Formula & Symmetry & Case & Functional & Remark & Result \\
\hline
Sc$_2$SiZn & P4/mmm, No. 123 & external pressure of 1.5 GPa & LDA & - & electronic density of states near the Fermi level (within about 0.2 eV) 0.634 states/eV per atom; average electron speed at the Fermi level 2.891 10⁵ m/s \\
Co$_6$TaW & P$\bar{6}$m2, No. 187 & - & PBE & - & electronic density of states near the Fermi level (within about 0.2 eV) 0.878 states/eV per atom; spin polarization around the Fermi energy 13.56 %; maximum spin magnetic moment on a single atom 0.348 μ_B \\
CN$_4$Zr$_5$ & C2/m, No. 12 & +1.6% (100) biaxial strain & LAK & - & electronic density of states near the Fermi level (within about 0.2 eV) 0.289 states/eV per atom \\
rock-salt scandium nitride & Fm$\bar{3}$m, No. 225 & - & LDA & - & electronic density of states near the Fermi level (within about 0.2 eV) 0.034 states/eV per atom; Hill shear modulus 178.0 GPa; Young's modulus (Voigt–Reuss–Hill average) 424.4 GPa; single-crystal elastic constant C11 469.5 GPa; single-crystal elastic constant C12 110.1 GPa; single-crystal elastic constant C44 176.8 GPa \\
AlGeNTi & P$\bar{6}$m2, No. 187 & - & r²SCAN & doubtful & electronic density of states near the Fermi level (within about 0.2 eV) 0.302 states/eV per atom \\
PtBi$_2$ (platinum dibismuthide) & P$\bar{3}$m1, No. 164 & C2/m before relaxation & r²SCAN & - & electronic density of states near the Fermi level (within about 0.2 eV) 0.586 states/eV per atom \\
B2 RuTi & Pm$\bar{3}$m, No. 221 & - & PBEsol & - & electronic density of states near the Fermi level (within about 0.2 eV) 0.254 states/eV per atom; average electron speed at the Fermi level 7.356 10⁵ m/s \\
TiMoGe2 & P-6m2 & +2.4% biaxial strain in the (0001) plane & LDA & - & electronic density of states near the Fermi level (within about 0.2 eV) 0.662 states/eV per atom; average electron speed at the Fermi level 3.568 10⁵ m/s; total energy per atom referenced to zero strain 8.218 meV atom⁻¹; direction-averaged in-plane stress σ$_{ip}$ (positive for tension) 3.147 GPa \\